Within transition-state theory on r²SCAN+rVV10, the reaction Ta(NMe2)5 → Ta(NMe2)4* + NMe2* (Ta(NMe2)5 = pentakis(dimethylamido)tantalum) at a full inhibitor layer of bis(dimethylamino)dimethylsilane (bound by SiMe2(NMe2)2 → SiC4H12N* + C2H6N*; 1.3 per nm²) on clean W(110) (1.48 nm² supercell, gas pressure 10 Pa) (remark: not checked against measurements; a product has no bond to the surface, and might desorb; the inhibitors move aside, over an unknown barrier; with estimated vibrations) is found to have a log10 of the reverse rate constant in s⁻¹ (250 °C) of -5.8.